Calculated properties

PBEsol run on trigonal SrHfCO (space group P3m1, #156) finished: mass density = 6.683 g/cm³, mean nearest-neighbor separation = 2.131 Å, cell parameter a = 3.743 Å, lattice parameter c = 6.022 Å, average nearest-neighbor distance at the 4-coordinate Hf site = 2.155 Å